{"formula": "Rh3Cd2P (rhodium cadmium phosphide)", "sg": "P4_132", "xc": "r²SCAN", "crystallographic density Dx [g/cc]": 10.10, "energy relative to competing phases [meV/atom]": 18, "cohesive energy [eV atom⁻¹]": 4.13, "total density of states (TDOS) at EF [per eV per atom]": 0.17}
{"formula": "CaThBr6 (calcium thorium bromide)", "sg": "Pmma", "xc": "r2SCAN+rVV10", "crystallographic density Dx [g/cc]": 5.36, "energy relative to competing phases [meV/atom]": 44, "cohesive energy [eV atom⁻¹]": 4.21}
{"formula": "LiPd4 intermetallic", "sg": "I4/m", "xc": "r²SCAN", "crystallographic density Dx [g/cc]": 9.95, "energy relative to competing phases [meV/atom]": 49, "cohesive energy [eV atom⁻¹]": 3.78, "total density of states (TDOS) at EF [per eV per atom]": 0.76}
{"formula": "AuInSn", "sg": "F-43m", "xc": "r²SCAN", "crystallographic density Dx [g/cc]": 9.77, "energy relative to competing phases [meV/atom]": 14, "cohesive energy [eV atom⁻¹]": 3.22, "total density of states (TDOS) at EF [per eV per atom]": 0.31}